{"compound": "Al1 As1 In2 P2", "space_group": "I-4m2, tetragonal", "method": "MN15-L", "remark": "doubtful", "electron effective mass [m_e]": 0.14}
{"compound": "Al4 Ge1 O8", "space_group": "C2/m, monoclinic", "method": "SevenNet-l3i5 (machine-learned potential)", "modulus of rigidity (Hill average) [GPa]": 93.49, "E_VRH [GPa]": 236.7, "maximum zone-centre phonon frequency ω_max of the modelled cell [cm^-1]": 858.3, "Poisson's ratio ν_H in the Hill approximation": 0.266, "longitudinal wave velocity of the polycrystalline aggregate [km/s]": 8.712, "speed of sound (shear waves, polycrystal) [km/s]": 4.920}
{"compound": "Ag1 In1 Se3 Sr1", "space_group": "Cmcm, orthorhombic", "method": "HSE06 hybrid DFT", "calculated band gap E_g [eV]": 0.78}
{"compound": "Br4 Li1 Na1 Sr1", "space_group": "Cm, monoclinic", "method": "HSE06 hybrid DFT", "remark": "without LO-TO splitting", "highest optical phonon frequency at Γ [cm^-1]": 281}
{"compound": "As2 Ga3 In1 N2", "space_group": "R3m, rhombohedral", "method": "r2SCAN meta-GGA", "V/N [Å3/atom]": 17.9}
{"compound": "Al1 B1 P2", "space_group": "P-4m2, tetragonal", "system": "+1% biaxial strain in the (001) plane, other dimensions held", "method": "WC", "calculated band gap E_g [eV]": 0.70}
{"compound": "tetragonal zircon BiVO4", "space_group": "I41/amd, tetragonal", "experimental value": "BiVO4 (monoclinic scheelite): static permittivity = 68 (ceramic, at microwave frequency)", "method": "DFT (PBEsol)", "remark": "doubtful: two programs disagree under PBEsol", "ε(0)": 38.5}
{"compound": "Al1 B2 P3", "space_group": "P3m1, trigonal", "system": "-1.5% uniaxial strain along [0001]", "method": "r2SCAN meta-GGA", "lowest Γ-point phonon frequency excluding acoustic modes (imaginary reported as negative) [cm^-1]": 120.2, "average κ_L at 300 K [W m-1 K-1]": 83.72, "lattice contribution to the thermal conductivity normal to the c axis at 300 K [W m-1 K-1]": 94.79, "lattice thermal conductivity in the c direction at 300 K [W m-1 K-1]": 61.60, "average κ_L at 300 K (isotopically pure) [W m-1 K-1]": 85.98}